First-principles data

| crystal | symmetry | system | theory | result |
|---|---|---|---|---|
| Ir2ZnB2 | I4/mmm | Al substituting for Zn, 1 in 5 | DFT-PBEsol | cell length a 2.974 Å; length of lattice vector c 12.49 Å; mean dopant-site bond length (CN = 12) 2.739 Å; atomic volume change ΔΩ/Ω0 0.301 % |
| W6Re | P-1, no. 2 | Mo substitutional on Re, 1 in 4 | DFT-PBEsol | ΔE_sub -0.30 eV |
| Al3In5P2As2Sb4 | Cm, no. 8 | - | DFT-PBEsol | alloy formation enthalpy from the Pm parent compounds In4PAsSb2 and Al4PAsSb2 19.17 meV per atom |
| (100) NaGeNO surface | Pca21, no. 29 | 8.4 Å film | DFT-PBEsol | surface energy 1.08 J m-2 |